Simulation summary

r2SCAN+rVV10 run on MgAgBi [F-43m] finished: ΔH_f = -0.13 eV atom⁻¹
DFT-PBEsol run on Th3Al3Si [Imm2] finished: mass density = 7.99 g/cm^3, N(E_F) = 0.67 per eV per atom
DFT (r2SCAN) run on Li4Ti11B6O12 [P2_1/m] finished: ΔH_f = -2.35 eV atom⁻¹
DFT (r2SCAN) run on Tl2Cu2ZrSe4 [C2/m] finished: total magnetic moment per atom = 0.00 Bohr magnetons per atom